{"formula": "MnVSe4", "sg": "C2/m, no. 12", "xc": "r2SCAN+rVV10", "exfoliation energy (E_exf) [meV/Å^2]": 23.0, "E_exfol/atom [meV/atom]": 82, "monolayer density of states at the Fermi level [per eV per atom]": 0.23, "single-layer work function Φ [eV]": 5.57, "single-layer total magnetization [μB per formula unit]": 4.18}
{"formula": "HfO2", "sg": "Pca21", "case": "Y on Hf's site next to Y on Hf's site", "xc": "HSE06", "remark": "the host may rearrange around Y_Hf–Y_Hf(+1)", "magnetic moment (q = +1) [Bohr magnetons]": 1}
{"formula": "GeSi3O8", "sg": "P3_221, no. 154", "case": "hole trapped by its own lattice distortion", "xc": "r2SCAN", "EST [eV]": 0.75, "energy level above the valence band maximum [eV]": 2.10, "structural distortion energy ΔE_dist [eV]": 1.35, "migration barrier [eV]": 0.35}
{"formula": "SrWO4 (strontium tungstate)", "sg": "P4/nbm, no. 125", "case": "C atom occupying an O lattice site (C_O), in the growth that favours it most", "xc": "r2SCAN with HSE06 band edges", "defect formation enthalpy with the Fermi energy at midgap [eV]": 3.47}
{"formula": "In2BP3O12", "sg": "P63/m", "case": "(10-11) surface, ending in half a plane of O over P", "xc": "r2SCAN", "surface energy [J/m2]": 1.09}
{"formula": "MoSn2", "sg": "P6_222, no. 180", "case": "(10-11) surface, terminated by Sn over Sn and MoSn", "xc": "r2SCAN", "isotropic part of the surface stress tensor (positive for tension) [N/m]": 1.3}
{"formula": "HfSnS3", "sg": "Pnma, no. 62", "case": "Nb atom occupying a Hf lattice site (Nb_Hf)", "xc": "HSE06", "charge-state transition level (1+/0) referenced to the VBM [eV]": 0.75, "donor ionization energy (1+/0) [eV]": 0.92, "acceptor ionization energy (0/1-) [eV]": 1.15, "charge-state transition level (0/1-) under the CBM [eV]": 0.52, "charge-state transition level (1-/2-) referenced to the VBM [eV]": 1.64, "charge-state transition level (1-/2-) under the CBM [eV]": 0.03}
{"formula": "wurtzite gallium nitride", "sg": "P6_3mc, no. 186", "case": "Ga-Al pair (Ga_i–Al_Ga)", "xc": "HSE06", "remark": "the host may rearrange around Al_Ga–Ga_i(+1)", "pairing energy (energy released on pairing) for EF at the CBM [eV]": 0.06, "pairing energy (energy released on pairing) for neutral pair from neutral constituents [eV]": 0.06}
{"formula": "Mg2SnSiAs4", "sg": "I-4, no. 82", "case": "Si vacancy (V_Si)", "xc": "r2SCAN+rVV10 with HSE06 band edges", "unpaired-electron count n_unp at a net charge of +2": 0.00, "unpaired-electron count n_unp at a net charge of +1": 1, "unpaired-electron count n_unp at a net charge of 0": 0.00, "unpaired-electron count n_unp at a net charge of -2": 0.00}
{"formula": "CuAu-type InGaAs2", "case": "(112) surface, terminated by As over InGa, from the bulk band edges", "xc": "HSE06", "ionisation energy [eV]": 5.16}
{"formula": "V0.5Nb1.5GaC", "sg": "P6_3/mmc, no. 194", "case": "substitutionally disordered alloy", "xc": "r2SCAN", "mixing enthalpy [meV/atom]": 23.1, "symmetric Margules parameter W [eV per shared site]": 0.246, "crystal density [g/cc]": 7.40, "excess volume relative to Vegard's law [%]": 0.6}
{"formula": "Cu2ZnSi0.5Sn0.5S4", "sg": "Pmn2_1, no. 31", "case": "substitutionally disordered alloy", "xc": "r2SCAN", "mixing enthalpy [meV/atom]": 8.7, "symmetric Margules parameter W [eV per shared site]": 0.277, "crystal density [g/cc]": 4.34, "excess volume relative to Vegard's law [%]": 0.1}
{"formula": "YAlS3", "sg": "Pnma, no. 62", "case": "(121) surface, terminated by 3 S over S, from the bulk band edges", "xc": "r2SCAN", "electron affinity χ [eV]": 4.10}
{"formula": "millerite (nickel(II) sulfide)", "case": "(11-20) surface, terminated by S over Ni", "xc": "r2SCAN", "work function [eV]": 5.59}
{"formula": "ZrNi4Zn", "sg": "F-43m", "case": "(110) surface, ending in half a plane of Ni over ZrNi2Zn", "xc": "r2SCAN", "work function [eV]": 4.24}
{"formula": "K2Au2SnS4", "sg": "P-1, no. 2", "case": "S vacancy (V_S), site 2i at 0.21 0.5 0.26", "xc": "DD-RSH-CAM", "remark": "further charges may be stable", "charge-state transition level (2+/0) referenced to the VBM [eV]": 1.43, "charge-state transition level (2+/0) under the CBM [eV]": 2.03}
{"formula": "CuAlTe2", "sg": "I-42d", "case": "Te on Al's site", "xc": "HSE06", "charge-state transition level (2-/3-) referenced to the VBM [eV]": 1.66, "charge-state transition level (2-/3-) under the CBM [eV]": 0.60}
{"formula": "C13H13AgN4O3S", "sg": "P-1", "case": "(010) surface, ending in H over 2 H and C, from the bulk band edges", "xc": "r2SCAN+rVV10", "electron affinity χ [eV]": 3.13}
{"formula": "ScTiRu2", "sg": "Fm-3m", "case": "(100) surface, ending in half a plane of Ru over ScTi", "xc": "r2SCAN", "outward relaxation of surface Ru atoms relative to the slab center [angstrom]": -0.27}
{"formula": "Y6P2Se3S", "sg": "C2/m, no. 12", "case": "(11-2) surface, terminated by Y6P2Se3S over Y6P2Se3S", "xc": "r2SCAN", "surface energy [J/m2]": 0.72}
{"formula": "Rb2SnTe5", "sg": "I4/mcm", "case": "(110) surface, ending in half a plane of Rb over Te", "xc": "r2SCAN+rVV10", "occupied surface-state energy relative to the VBM [eV]": 0.10, "isotropic part of the surface stress tensor (positive for tension) [N/m]": 0.0}
{"formula": "topaz-type Al2GeO4F2", "case": "Cr atom occupying an Al lattice site (Cr_Al)", "xc": "HSE06", "charge-state transition level (1+/0) referenced to the VBM [eV]": 1.16, "donor ionization energy (1+/0) [eV]": 5.30, "acceptor ionization energy (0/1-) [eV]": 6.07, "charge-state transition level (0/1-) under the CBM [eV]": 0.39}
{"formula": "zincblende GeSi", "case": "Ta atom occupying a Si lattice site (Ta_Si), in the growth that favours it most", "xc": "r2SCAN with HSE06 band edges", "remark": "further charges may be stable", "defect formation enthalpy with the Fermi energy at midgap [eV]": 4.97}
{"formula": "CdBe2Se3", "sg": "Fdd2", "case": "interstitial Be", "xc": "r2SCAN with HSE06 band edges", "unpaired-electron count n_unp at a net charge of +2": 0.00, "unpaired-electron count n_unp at a net charge of +1": 1, "unpaired-electron count n_unp at a net charge of 0": 0.00, "unpaired-electron count n_unp at a net charge of -1": 1, "unpaired-electron count n_unp at a net charge of -2": 0.00}